Na3Pm2HoSe6 (space group C2/m) | r2SCAN+rVV10 | energy separation ΔE to the next valence band: 0.00 eV